## SiC (P63mc), substitutional Al on the Si site at the (5,3) triple Shockley stacking fault on the (0001) plane, 4H structure, stacking in Zhdanov notation toward the Si-polar face, net charge -1, ΔE = E(site) − E(bulk h site on the polar fault's lower-energy side)
HSE06 on r2SCAN geometries (VASP) results
remark: not checked against measurements; uncertain by about 0.01 eV from the potential step across the fault
relative energy of the site in a cubic-stacked layer 0.9 Å from the fault centre towards the anion-terminated face: 0.134 eV
relative energy of the site with local hexagonal stacking 1.6 Å from the fault midplane on the cation-face side: 0.065 eV

## amorphous indium gallium zinc oxide with an atomic ratio of In:Ga:Zn = 2:1:1, O atom (bonded to 3 In; 3.08 Å from the defect) at interstitial H (charge -1; as a hydroxyl; nearest metals Zn at 2.5 Å, Zn at 2.6 Å, Ga at 2.7 Å, In at 2.8 Å and Ga at 3.0 Å)
HSE06 on r2SCAN geometries results
remark: such values missed their lab check; a learned potential made the glass; the structure isn't a minimum in HSE06; metals trap two of the electrons, and in HSE06 such forms are almost never as stable as charge +1; includes a lasting rearrangement of the glass; the sign means little, as η is near 1
NQCC C_Q for ¹⁷O: 4.20 MHz

## monoclinic HfO2 (P21/c), Ta on Hf's site, charge 0, spin 1/2, about C1 symmetry, nucleus: Ta with 7 O at 2.01 to 2.22 Å, part of the defect and with the most spin
HSE06 results
remark: transition-metal guests' couplings missed their lab check; the orbital term is left out, and may be large; the isotropic part lacks core polarization; in a test radical the isotropic part was over 25% off the all-electron value
¹⁸¹Ta anisotropic hyperfine parameter b (A∥ = a + 2b): 77.0 MHz

## amorphous In-Ga-Zn oxide (In:Ga:Zn = 1:2:1), Ga atom (bonded to 4 O; 3.41 Å from the defect) at an O vacancy (charge 0; the missing O was bonded to 3 In; nearest metals In at 1.8 Å, In at 2.0 Å, In at 2.6 Å, Ga at 3.4 Å and Ga at 4.0 Å)
LAK on r2SCAN geometries results
remark: such values missed their lab check; a learned potential made the glass; includes a lasting rearrangement of the glass
⁷¹Ga quadrupolar coupling constant C_Q: -13.2 MHz

## OH/H-terminated Si(100)-(2×1) (one of each per dimer, all OH on the same side of the dimer row), reaction O-H* + Ru(EtCp)2 → O-Ru(EtCp)* + EtCpH (Ru(EtCp)2 = bis(ethylcyclopentadienyl)ruthenium) at a full inhibitor layer of (dimethylamino)trimethylsilane (bound by SiMe3(NMe2) + H* → SiC3H9* + C2H7N; 3.4 per nm²), less one molecule per cell,, surface cell area 1.18 nm²
r2SCAN+rVV10 results
remark: not checked against measurements
ΔE_rxn (separated reactants → adsorbed products): 1.42 eV

## Co(CO)(NO)(a) → Co(CO)(a) + NO(a), CoSi(100), Co/Si termination
harmonic transition-state theory on rev-vdW-DF2 results
remark: this method missed its lab check on barriers; an earlier saddle may be higher
log10 of the forward rate constant in s⁻¹ at 200 °C: 4.9
log10 of the forward rate constant in s⁻¹ at 300 °C: 6.3
log10 of the forward rate constant in s⁻¹ at 400 °C: 7.3
log10 k_b (s⁻¹ per site, unit coverages) at 300 °C: 10.5

## a shorted capacitor of wurtzite GaN (0001) between MoSi2(110) electrodes, 8 cation planes thick, tetragonal MoSi2 strained to fit the film, single domain
LDA on r2SCAN+rVV10 geometries results
remark: not checked against measurements; the electrode is strained by up to 5.8%; an electrode reconstructed; an interface reacted
out-of-plane E-field in the film (negative if depolarizing): 3.2 MV/cm

## AlN (P63mc), ordered alloy with Be on 1 of 8 Al sites, wurtzite structure, neutral Al7BeN8 cell of symmetry P3m1, in tension along [0001], other stresses relaxed
r²SCAN results
lateral strain ε_lat parallel to [2-1-10] at 11.2% axial extension: -1.9 %

## adsorbed Mo(NH)(CO) on β-phase Mo2N(001) with a mixed Mo–N termination
r2SCAN+rVV10//rev-vdW-DF2 results
remark: the same calculation in rev-vdW-DF2 missed its lab check
formation energy w.r.t. Mo(s) + CH4(g) + H2O(g) + NH3(g) + H2(g): 1.49 eV

## hafnon (HfSiO4), H at an interstitial site (H(i)), charge 0, spin 1/2, about C2 symmetry, nucleus: H with 2 Si at 1.91 Å and 4 O at 1.92 to 2.04 Å, part of the defect and with the most spin
PBEsol on HSE06 geometries results
remark: this charge is never the stable one
¹H Fermi contact coupling: 1083 MHz
axial component b of the ¹H hyperfine tensor (with A∥ = a + 2b): -5.73 MHz
net unpaired spin inside the atomic Voronoi polyhedron: 0.538 electrons

## Sr4Ti3O10 in the Ruddlesden-Popper structure with lanthanum on strontium sites and aluminum on titanium sites (1 La and 1 Al in 2 formula units), lowest arrangement found, stress-free, space group C2, the ideal Ruddlesden-Popper cell's axes a ≤ b
PBEsol results
remark: not checked against measurements; the soft mode is very sensitive to the pseudopotentials; its symmetry isn't settled; includes local shifts around the defects
ionic contribution to the polarization based on formal charges: 0.8 μC/cm2

## amorphous gallium zinc oxide with an atomic Ga:Zn ratio of 1:5, O atom (bonded to 1 Ga and 2 Zn at 1.79 to 1.97 Å), pristine, quenched model 2
LAK on r2SCAN geometries results
remark: such values missed their lab check; a learned potential made the glass
NQCC C_Q for ¹⁷O: 3.71 MHz

## α-quartz SiO2, Cu at an interstitial site (Cu(i)), charge +2, spin 1/2, about C1 symmetry, nucleus: O with 2 Si at 1.63 to 1.67 Å, 2.4 Å from the atom with the most spin
r2SCAN on HSE06 geometries results
remark: in a test radical the isotropic part was over 25% off the all-electron value
isotropic hyperfine interaction with the oxygen-17 nucleus: -14.3 MHz
b(¹⁷O) in A∥ = a + 2b: -4.05 MHz

## Al(C2H5)3 adsorbed on Al-terminated θ-CuAl2(001) precovered with 1.1 acac per nm², 1.83 nm² cell, acac: acetylacetonate
RPBE//rev-vdW-DF2 results
remark: the same calculation in rev-vdW-DF2 missed its lab check on clean surfaces; the surface itself rearranges; it may split as it lands; the clean surface's cell may differ in width
change in adsorbate binding energy from the clean surface (positive = weakened, negative = strengthened): -0.01 eV

## a-Al2O3 with a surface OH coverage of 7.2 per nm², bis(dimethylamino)dimethylsilane adsorbed, surface cell area 1.11 nm²
r2SCAN+rVV10 results
remark: not checked against measurements; one patch of a glass that a learned potential made; the slab has a lower form
adsorption energy of the intact molecule, negative when bound: -1.41 eV

## clean (0001) surface of ruthenium, tetrakis(dimethylamido)hafnium adsorbed on a full inhibitor layer of acetic acid (bound by AcOH → C2H3O2* + ½ H2; 7.6 per nm²), less one molecule per cell,, surface cell area 1.57 nm²
r2SCAN+rVV10 results
interatomic distance of the closest molecule–inhibitor hydrogen–hydrogen pair: 2.21 Å
elevation of the precursor's Hf above the highest non-hydrogen atom of the undisturbed layer: 4.0 Å
net Bader charge on the adsorbed molecule: 0.01 e